[HSE] zinc oxide (ZnO), complex of a N-for-O substitution and a N-for-O substitution, charge +1, spin 1/2, about C1 symmetry, nucleus: O with 4 Zn at 1.92 to 1.98 Å, 3.82 Å from the atom with the most spin (remark: this charge is never the stable one; the sign means little, as η is near 1): oxygen-17 quadrupole coupling constant (QCC) = 0.91 MHz, asymmetry parameter of the electric-field-gradient (EFG) tensor = 0.91
[r2SCAN + Boltzmann transport with a constant relaxation time] BaMg2 [P63/mmc, #194], relaxed using the r2SCAN functional (remark: this method missed its lab check on Hall coefficients for a constant mean free path; so anisotropic that a polycrystal's value can lie far from the mean): ordinary Hall coefficient for B ∥ a and ω_cτ ≪ 1 at 295 K (R_H < 0 for electrons) = 5.51 ×10⁻¹⁰ m³/C, ordinary Hall coefficient R_0 in the low-field limit (T = 295 K, H ∥ c, negative for electrons) = 4.41 ×10⁻¹⁰ m³/C, orientationally averaged weak-field ordinary Hall coefficient at 295 K = 5.15 ×10⁻¹⁰ m³/C
[CCSD(T)//ωB97X-D3(BJ)] gas-phase dissociative ionization e⁻ + MoCl3(OMe) → MoCl3⁺ + OCH3 + 2 e⁻ (remark: not checked against measurements): thermochemical threshold at 0 K = 12.33 eV
[HSE06 ΔSCF] Al2O3 on SiO2 (both amorphous), O atom (bonded to 1 H at 0.98 Å, 1 Si at 1.67 Å and 1 Al at 1.95 Å; bonded to the added H; 1.0 Å into the amorphous Al2O3 from the interface) at an O vacancy with added H (charge +3; 1.9 Å into the amorphous Al2O3 from the interface) in a stack (remark: atoms' shifts narrowly missed their lab check; one small model of the interface; includes a wider rearrangement of the stack; atoms move off their sites; the passivant doesn't stay bonded at the defect): O 1s binding energy shift with respect to the same atom without the defect = 3.01 eV
[ωB97X-D3(BJ)] gaseous Mo(NtBu)2H, name: bis(tert-butylimido)hydridomolybdenum: net Hirshfeld charge on the Mo atom = 0.57 e, Hirshfeld charge on each tert-butylimido ligand = -0.21 e, Hirshfeld charge of the lone H atom attached to the central Mo atom = -0.16 e, Hirshfeld spin on Mo = 0.96, Hirshfeld spin population on each tert-butylimido ligand = 0.02, Hirshfeld spin population ρ_spin of the single-atom H substituent on the central Mo = 0.01
[transition-state theory on rev-vdW-DF2//r2SCAN+rVV10] amorphous SiO2 with 4.1 OH/nm², bis(cyclopentadienyl)ruthenium adsorbed on a full inhibitor layer of bis(dimethylamino)dimethylsilane (bound by SiMe2(NMe2)2 + H* → SiC4H12N* + C2H7N; 2.1 per nm²), less one molecule per cell,, 1.45 nm² supercell (remark: not checked against measurements; one patch of a glass that a learned potential made; the reference layer relaxed to a lower form; the slab has a lower form; with estimated vibrations): molecular desorption activation energy from the local Arrhenius slope at 250 °C = 0.51 eV, base-10 logarithm of the rate constant for desorption of the intact molecule in s⁻¹ at 150 °C = 10.2, base-10 logarithm of the rate constant for desorption of the intact molecule in s⁻¹ at 250 °C = 11.4, base-10 logarithm of the rate constant for desorption of the intact molecule in s⁻¹ at 350 °C = 12.1
[PBEsol on r2SCAN geometries] nickel monoaluminide (NiAl) [Pm-3m, #221], W-for-Al substitution, rich limits from the elemental reference phases or the onset of spontaneous vacancy formation, neglecting secondary compound phases (remark: not checked against measurements): W impurity formation energy in the Ni-rich limit, referenced to bulk W = 0.99 eV, W impurity formation energy in the Al-rich limit, referenced to bulk W = 2.11 eV
[r2SCAN+rVV10] one Ru atom on free-standing pristine graphene, at 2% biaxial tension, where it lands, in a periodic sheet of 72 atoms: work function Φ from the vacuum level on the atom's side = 3.99 eV
[PBE0-D3(BJ)//ωB97X-D3(BJ)] the gas-phase dissociative ionization e⁻ + Pd(OH) → Pd + OH⁺ + 2 e⁻ (remark: not checked against measurements): thermochemical threshold at 0 K = 15.26 eV
[B2GP-PLYP-D3(BJ)//ωB97X-D3(BJ)] the gas-phase dissociative electron attachment e⁻ + NiH(acac) → Ni(acac) + H⁻, acac: acetylacetonato (remark: not checked against measurements): thermochemical threshold at 0 K = 1.28 eV
[r2SCAN ΔSCF] amorphous multicomponent oxide with In, Ga and Zn cations in a mole ratio of 4:1:1, In atom (neighbours O at 2.06, 2.12, 2.15, 2.17 and 2.23 Å; nearest metal In at 3.16 Å; 3.5 Å from the defect) at interstitial H (charge +1; as a hydroxyl; nearest metals In at 2.6 Å, In at 2.6 Å, In at 2.7 Å, In at 3.2 Å and In at 3.5 Å) (remark: not checked against measurements; a learned potential made the glass; the structure isn't a minimum in HSE06; without the cell's charged background, about 0.2 eV higher per unit of positive charge): In 3d BE shift vs. mean In BE of the defect-free film = 0.10 eV
[HISS] O2 molecule at an interstitial site in amorphous InGaZnO with an In:Ga:Zn ratio of 1:2:1, adjacent to a void, where the charge 0 state is a triplet O2 molecule with no metal bound to either O (remark: a learned potential made the glass; not checked against measurements, and a related check on crystals missed; one site in one model; includes a lasting rearrangement of the glass): effective U of the defect = -0.20 eV